r2SCAN+rVV10 predicts that 4H-SiC(11-20), originally bare, with an adsorbed HBr density of 7.5 nm⁻² (1.07 nm² cell) has a mean QTAIM (Bader) atomic charge in the starting surface, surface C subsequently bonded to 1 added H of -2.76 e, a final-state mean Bader charge of surface carbon bonded to 1 added H of -2.27 e, a dbb(C–Si), mean over intact back bonds, before modification, surface C bonded to 1 added H of 1.793 Å and a mean C–Si back-bond length after modification, intact back bonds of surface C bonded to 1 added H of 1.847 Å.

DFT-r2SCAN gives an O atom (bonded to 3 In and 1 Ga; 3.12 Å from the defect) at interstitial H (charge +1; as a hydroxyl; nearest metals Ga at 2.2 Å, In at 2.6 Å, In at 3.0 Å, Ga at 3.1 Å and In at 3.2 Å) in amorphous In-Ga oxide (In:Ga = 3:1) (remark: such values missed their lab check; a learned potential made the glass) a ¹⁷O quadrupole coupling C_Q (eQV_zz/h) of -2.00 MHz and an electric field gradient asymmetry parameter of 0.74.

RPBE on r2SCAN+rVV10 geometries gives a wurtzite Al0.67Sc0.33N(0001) film sandwiched between two Pt(111) electrodes under short-circuit boundary conditions (8 cation planes thick, ordered alloy with zigzag chains of the rarer cation, fcc Pt strained to fit the film, single domain, with In in place of all the outermost cations at its top interface, polarized away from the top interface) (remark: the same calculation in HSE06 missed its lab check; an interface reacted) an electron injection barrier at the electrode from which the polarization points away of 2.23 eV, a φBn at the interface where P points from the film into the electrode of 1.81 eV, a hole SBH at the interface on the tail side of the polarization vector of 0.60 eV and a Φp (P pointing toward the interface) of 1.01 eV.

rev-vdW-DF2 gives the reaction N2H4* → 2 NH2* on Mo(321) precovered with 6.3 I per nm² (1.11 nm² cell) (remark: this method missed its lab check on clean surfaces' barriers; the barrier may be too high, as the path starts above the reactants' lowest state) an Ea from the adsorbed reactant of 0.71 eV, a reverse Ea relative to isolated adsorbed products of 3.41 eV and a TS energy shift, covered minus clean surface, gas-referenced of 1.04 eV.

RPBE predicts that the tantalum-vacancy pair (TaTi–VTi) in hexagonal close-packed Ti (in the lowest form on its migration path) (remark: a rival form or path lies close; the same calculation in PBEsol missed its lab check) has a relaxation volume of -5.8 Å^3.

TASK predicts that O vacancy close to the Si(001)/Al2O3 interface (6.7 Å into the amorphous Al2O3 from interface 2, the lower (001) face of Si against Al2O3, at a site bonded to 3 Al) (remark: one site in one model; a lower structure may be missing; the same calculation in HSE06 missed its lab check) has an Et − Ev (+2/+1), Si of 0.69 eV.

RPBE//rev-vdW-DF2 predicts that the reaction cyclo[CH(Si)CHCHCHCH]* → (Cp)* + Si* on Mo/Si-terminated tetragonal MoSi2(110) has an Ea from the adsorbed reactant of 0.42 eV.

LAK on r2SCAN geometries predicts that an O atom (bonded to 3 In; 3.34 Å from the defect) at an O vacancy holding two H (charge 0; as two H on metals; the missing O was bonded to 2 In and 2 Zn; nearest metals In at 2.1 Å, Zn at 2.2 Å, Zn at 2.4 Å, In at 2.8 Å and Zn at 3.0 Å) in amorphous indium-zinc oxide (1:2 In:Zn) (remark: such values missed their lab check; a learned potential made the glass; includes a lasting rearrangement of the glass) has a ¹⁷O quadrupole coupling C_Q (eQV_zz/h) of 4.81 MHz.

G0W0 from r2SCAN + r2SCAN relaxation energies gives a platinum dopant on a scandium site (PtSc) in cubic Sc2O3 (on the 24d site with 6 O neighbours at a mean 2.12 Å) (remark: spin-orbit coupling matters here, and is left out; less sure for a partly filled d or f shell; the host's gap may be too narrow; not converged with the cell's size; not checked against measurements) a transition level ε(+/2+) measured from the VBM of 0.88 eV and a transition level ε(3-/-) measured from the VBM of 4.40 eV.

r2SCAN+rVV10 predicts that the band of the O-H stretch of weakly hydrogen-bonded OH bonded to two Hf (the lower in wavenumber of 2 such; one mode per cell) at the reacting site before the step O-H* + O-HfCl3* → (O)2HfCl2* + HCl (earlier: HfCl4 binds at O-H and loses Cl as HCl) on amorphous HfO2 with a surface OH density of 6.7 nm⁻² (1.2 nm² cell) (remark: one small patch, and a learned potential made the glass) has a mean length of the bonds involved in the stretch of 0.968 Å, a Cartesian force constant of the bonded pair projected onto the bond axis of 46.4 eV/Å² and a H-bond contact distance between H and Cl of 2.56 Å.

binary-encounter-Bethe (BEB) theory on G0W0 levels//ωB97X-D3(BJ) gives gaseous Zn(O2CH)2 (name: bis(formato)zinc) (remark: not checked against measurements) a total electron ionization cross section at 12 eV of 0.0346 Å², a total electron ionization cross section at 15 eV of 0.865 Å², a total electron ionization cross section at 20 eV of 2.80 Å², a total electron ionization cross section at 30 eV of 6.36 Å², a total electron ionization cross section at 50 eV of 10.1 Å² and a total electron ionization cross section at 70 eV of 11.6 Å².

DFT-r2SCAN gives dissolved V in NiSi (Pnma) (rich limits set by the pure elements or spontaneous vacancies, ignoring other compounds) (remark: not checked against measurements) an equilibrium Ea for interstitial diffusion from the ground-state site, Ni-rich of 3.63 eV and an equilibrium Ea for interstitial diffusion from the ground-state site, Si-rich of 3.91 eV.

HSE06 ΔSCF on r2SCAN geometries gives a Ga atom (neighbours O at 1.83, 1.90 and 1.91 Å; H at 1.52 Å; nearest metal Zn at 2.85 Å; 1.52 Å from the defect) at an O vacancy holding one H (charge -1; as H on metal; the missing O was bonded to 1 In, 1 Ga and 1 Zn; nearest metals Zn at 1.7 Å, In at 1.9 Å, Ga at 2.3 Å, Ga at 2.6 Å and Ga at 3.1 Å) in amorphous InGaZnO4 (remark: not checked against measurements; a learned potential made the glass; it may ionize in a larger cell; metals trap two of the electrons, and in HSE06 such forms are almost never as stable as charge +1; without the cell's charged background, about 0.2 eV higher per unit of positive charge) a XPS chemical shift ΔEb of the Ga 2p level relative to its mean in the defect-free film of -0.39 eV.

DFT-r2SCAN gives the aluminum-nitrogen pair (AlC–NC) in cubic diamond (C) (charge -2, Cs symmetry, atom: the defect's N, with 2 C and 1 Al as neighbours) a highest single-atom vibrational wavenumber with all other atoms frozen of 1177 1/cm, a middle principal Einstein frequency of the atom with the rest of the lattice held fixed of 1085 1/cm and a single-atom vibrational frequency in the softest direction with all other atoms frozen of 569 1/cm.

RPBE predicts that substitutional As_Si at the coincidence boundary between B20 CoSi (001) and Ti (0001) (one solute atom per 1.15 nm², matched at 6:15 surface cells, rotated by 0°, Ti strained by 3.4% and -0.5%) (remark: not checked against measurements; an idealized interface, with no sites tried inside the Ti; the partner has distorted; a lower structure may exist; a lower, rearranged form isn't counted; the interface was relaxed in a higher electronic state) has an E_seg at the most stable segregation site, relative to a substitutional site in bulk CoSi (negative if bound) of -0.89 eV.

PBE0-D3(BJ)//ωB97X-D3(BJ) gives an intermediate of the gas-phase silylation Hf(N(CH3)2)4 + SiHCl3 → Hf(N(CH3)2)3(SiCl3) + HN(CH3)2 (singlet, whose only reacting bonds are the old Hf-N and the new H-N, off the path) (remark: not checked against measurements) an enthalpy at 298 K with respect to the infinitely separated reactants of -29.2 kJ/mol.

HSE06 ΔSCF on r2SCAN+rVV10 geometries gives a surface Al atom (bonded to F and 3 N; 1.7 Å below the adsorbate-free surface's top heavy atom) beside intact adsorbed HNMe2 on F/AlN(0001) at θ = 0.75 F per surface Al (coverage 1.00 per nm²) (remark: its lab check passed, but had no case like this; the slab has an unscreened polarization field; the slab's own field lowers the top's lines by roughly 0.55 eV against the substrate's; its calibration, in a metal, may not carry over; a bond of the surface opens) an Al 2p3/2 core-level binding energy (CLBE, from the surface's pre-adsorption vacuum level, aligned to one measured peak) of 79.79 eV.

r2SCAN-D4/SMD//B3LYP-D4 predicts that the breaking of the Zr-O bond by aqueous F⁻ in zirconium silicate modeled as the cluster ZrF3-OSi(OH)3 (3 further explicit waters, etchant at 1 mol/L, a path on which the metal first binds the new group) (remark: this method missed its lab check; rough, as its top isn't a saddle; the metal has fewer neighbors than in many solids, so may react far more easily than its film; the metal may hold too few waters; ωB97M-V's barriers on metals are below measured ones; forms with a further bridge, which can be much lower, were left out) has an activation free energy at 25 °C (largest rise from the reactants or any earlier minimum) of 46.8 kJ/mol and a lg(k/s⁻¹) per bond from Eyring theory at 25 °C and c(etchant) = 1 mol/L of 4.6.

PBEsol on r2SCAN geometries predicts that vacancy-mediated migration of chromium in niobium nitride Nb2N (P-31m, #162) (on Nb's site, paired with a vacancy of Nb, rich limits set by the pure elements or spontaneous vacancies, ignoring other compounds) (remark: the same calculation in r2SCAN missed its lab check; diffusion in real samples may be far faster) has a diffusion activation energy at the equilibrium vacancy concentration under Nb-rich conditions of 6.05 eV and a diffusion activation energy at the equilibrium vacancy concentration under N-rich conditions of 4.44 eV.

r2SCAN+rVV10//rev-vdW-DF2 predicts that H2O2(ad) → OOH(ad) + H(ad) on Cp/Ir(111) (Cp precoverage 1.9 × 10¹⁴ cm⁻²) (1.61 nm² cell) (remark: the same calculation in rev-vdW-DF2 missed its lab check on clean surfaces' barriers; the layer has a lower arrangement that the search missed; any barrier to entering the layer is left out) has a transition-state energy relative to the gas-phase reactant of -0.40 eV.

HISS gives N_O near the a-HfO2/a-InGa3Zn2O8 interface (0.1 Å into the amorphous InGa3Zn2O8 from interface 1, at a site bonded to 2 Hf + 1 In, Fermi level at the VBM of amorphous InGa3Zn2O8, against N2 molecules and O2 molecules) (remark: one site in one model; includes a wider rearrangement of the stack; not converged with the cell's size; its depth differs with its charge; not checked against measurements) a ΔHf (q = +1) of 1.60 eV.

DFT-r2SCAN predicts that an O atom (bonded to 4 In; 3.56 Å from the defect) at interstitial H (charge -1; as a hydroxyl; nearest metals In at 2.4 Å, In at 2.7 Å, In at 2.8 Å, Ga at 2.9 Å and In at 3.4 Å) in amorphous oxide with a metal composition of In:Ga:Zn = 10:1:1 (remark: not checked against measurements; a learned potential made the glass; the structure isn't a minimum in HSE06; it may ionize in a larger cell; metals trap two of the electrons, and in HSE06 such forms are almost never as stable as charge +1; includes a lasting rearrangement of the glass; without the cell's charged background, about 0.2 eV higher per unit of positive charge; with the core hole its sign may differ) has an initial-state ΔBE(O 1s) vs. the O mean in the defect-free film of -0.75 eV and an initial-state O 1s core-level binding energy shift relative to the same atom in the defect-free structure of -0.07 eV.

DD-PBE0 on HSE06 geometries predicts that the lanthanum-silicon pair (LaHf–SiHf) in HfSiO4 (I41/amd, #141) (charge -2, spin 1/2, about C1 symmetry) has a total hafnium spin population of 0.01 electrons, a total lanthanum spin population of 0.00 electrons, a total oxygen spin population of 0.35 electrons and a total silicon spin population of 0.64 electrons.

DFT-r2SCAN predicts that intermetallic Ru2Al3 (I4/mmm, #139) (Os2Al3-type structure, in shear on (110) along [1-10], other stresses relaxed) has a strain perpendicular to the slip plane at a shear strain of 1.4% of 0.0 %, a strain perpendicular to the slip plane at a shear strain of 3.5% of 0.1 %, a strain perpendicular to the slip plane at a shear strain of 7% of 0.3 %, a strain perpendicular to the slip plane at a shear strain of 10.5% of 0.6 %, a strain perpendicular to the slip plane at a shear strain of 14% of 1.1 % and a strain perpendicular to the slip plane at a shear strain of 17.5% of 1.6 %.

DFT-r2SCAN gives the aluminum-arsenic pair (AlSi–AsSi) in low quartz (SiO2) (net spin 0 μB at charge 0 and 1 μB at charge -1) (remark: one charge is never the lowest (negative U)) a mass-weighted displacement ΔQ between charge states 0 and -1 of 4.85 amu^½ Å and a largest atom displacement on changing charge state, 0/-1 of 0.58 Å.

DFT-r2SCAN predicts that chlorine substituting for oxygen in amorphous indium zinc oxide with In:Zn = 1:1 (at an O site originally bonded to Zn at 1.95 Å, In at 2.05 Å, In at 2.11 Å) (remark: a learned potential made the glass; not checked against measurements; one site in one model; includes a lasting rearrangement of the glass) has a Fermi level, counted upwards from the conduction band minimum, at which the ion takes two electrons and parts into a neutral O vacancy and a distant ion (charge +1) of 0.97 eV.

rev-vdW-DF2 predicts that the (CH)_Se substitutional defect in an isolated GaSe monolayer (remark: not checked against measurements) has a formation energy when neutral (from graphite, H2 gas and solid Se) of 2.78 eV.

r2SCAN+rVV10 predicts that TMIn on the bare IrO2(110) surface (coverage 0.83 per nm², reacted: split into InCH3 (on Ir and O), CH3 (on O) and CH3 (on Ir), 2 In-C bonds opened) (remark: distant slab atoms move, so it may depend on the cell's size; the thin slab distorts) has a non-local van der Waals contribution to the adsorption energy of -0.58 eV.

PBE0-D3(BJ) on r2SCAN+rVV10 geometries predicts that the reaction C=C + NH3 → C(NH2)-CH of one molecule with one C=C bond in a-C:H (36 at.% H, C96H54) (lowest found in a search over such bonds) (remark: the same calculation in r2SCAN+rVV10 missed its lab check on reaction energies; the glass is a bond-switching model) has a ΔrE relative to the infinitely separated molecule and glass, negative if exoergic of -1.09 eV.

HSE06 on r2SCAN+rVV10 geometries gives Ti-substituted Hf0.5Zr0.5O2 (monoclinic, P21/c) with a Ti cation fraction of 12.5% (clamped to the polar phase's (111) plane at +2% biaxial strain, in its own lowest orientation, one quasi-random Hf14Zr14Ti4O64 cell) (remark: not checked against measurements) a theoretical Eg (counting any defect levels) of 4.76 eV.

G0W0 from r2SCAN + r2SCAN+rVV10 relaxation energies predicts that a germanium dopant on a zinc site (GeZn) in ordered Mg0.5Zn0.5Se (P-4m2, #115) (an ordered alloy) (remark: the host's gap may be too narrow; not converged with the cell's size; not checked against measurements) has a transition level ε(+/2+) measured from the VBM of 1.52 eV and a transition level ε(0/+) measured from the VBM of 1.75 eV.

HISS predicts that the carbon-hafnium pair (CSi–HfSi) in β-Si3N4 (net spin 1 μB at charge +1 and 0 μB at charge 0, in a metastable form at charge +1) (remark: such values missed their lab check) has a vertical PL energy, conduction band electron captured by the defect at q = +1 of 4.91 eV and an E_opt (vertical), hole photoionization to the valence band from charge +1 of 1.72 eV.